Ti2ReAl in Fm-3m was studied in DFT-PBEsol, where its bulk elastic modulus equals 183 GPa.

Within r²SCAN+rVV10, NaBr in F-43m is found to have a bulk elastic modulus of 16 GPa. Experiment gives NaBr (Fm-3m) a bulk modulus of 19.6 GPa (298 K, compressibility).

tetragonal Cd$_{3}$Hg$_{2}$Au$_{4}$ in I4/mmm was studied in DFT-r2SCAN, where its bulk elastic modulus equals 78 GPa.

Within DFT-r2SCAN, orthorhombic IrGe in Pnma is found to have a bulk elastic modulus of 186 GPa.

tetragonal AlLa$_{4}$N$_{3}$ in P4mm was studied in DFT-r2SCAN, where its bulk elastic modulus equals 90 GPa.

Within r²SCAN+U, triclinic NiTi$_{7}$V$_{7}$O$_{28}$P in P1 is found to have a bulk elastic modulus of 128 GPa.

Within DFT-r2SCAN, rhombohedral Zr$_{2}$Hf$_{5}$Ca$_{3}$N$_{10}$ in R-3m is found to have a bulk elastic modulus of 212 GPa.

Within r²SCAN+rVV10, monoclinic AgBa$_{2}$Br$_{3}$ in P2$_{1}$/m is found to have a bulk elastic modulus of 28 GPa.